DFT results

Crystal; Space group; Functional; Mean atomic volume [A^3/atom]
BaSe2S; P-421m; rSCAN; 28.1
LuCuAl; P63/mmc; r2SCAN; 18.3